{"formula": "α-O", "case": "under an applied pressure of 3 GPa", "xc": "sX-LDA", "maximum local spin moment [μ_B]": 0.887}
{"formula": "NiO", "sg": "Cmcm", "observed": "NiO (rock salt, Fm-3m): ordered moment 2 μB (for Ni)", "xc": "HSEsol", "maximum local spin moment [μ_B]": 1.690}